DFT results

We ran RPBE ΔSCF on r2SCAN+rVV10 geometries on an F atom (bonded to C) of intact adsorbed CF2 on pristine Ru(0001) (θ = 0.99 nm⁻²) (remark: not checked against measurements) and found that its F 1s CLS vs. C-bonded F in gas-phase CF2 (WF of the adsorbate-free surface added) is -4.93 eV.
We ran PBEsol ΔSCF on r2SCAN+rVV10 geometries on an F atom (in F3S; bonded to S; F-S 1.61 Å) of reacted SF6 (split into F3S (on Si) and 3 × F (on Si)) on Si(100)-p(2×2) (clean, buckled dimers) (θ = 0.85 nm⁻²) (remark: not checked against measurements; other products may be lower; less sure, as electrons probably drifted into a level that the hole pulls down) and found that its F 1s binding energy shift relative to F bonded to S in gas-phase SF6 is -3.65 eV.
When substitutional Sn on the Ga site neighboring a F interstitial defect in monoclinic InGaZnO4 (IGZO) in P2/m (Ga and Zn ordered in rows, charge 0, atom: F with 1 Sn at 2.03 Å, 2 Zn at 2.04 Å and 6 O at 2.38 to 2.45 Å, part of the defect) is calculated with r2SCAN ΔSCF (remark: such values missed their lab check, which had only other elements), the ΔEB(F 1s) relative to F_O (q = +1) is -1.44 eV, the initial-state contribution to the F 1s core-level shift relative to substitutional F on the O site in charge state +1 is -1.74 eV and the final-state contribution to the F 1s core-level shift relative to F on the O site in charge state +1 is 0.30 eV.
When an F atom (bonded to Cl) of intact adsorbed ClF3 on surface-hydroxylated m-HfO2(-111) (2.3 OH_t and 2.3 OH_br per nm²) (θ = 0.76 nm⁻²) is calculated with HSE06 ΔSCF on r2SCAN+rVV10 geometries (remark: not checked against measurements; partly dissociated, with a bond stretched by over 18%; at best metastable, as a reacted form is lower; less sure, as electrons probably drifted into a level that the hole pulls down), the F 1s core-level binding energy shift ΔEB referenced to F in the 1.61 Å F–Cl bond of the free ClF3 molecule is -5.83 eV.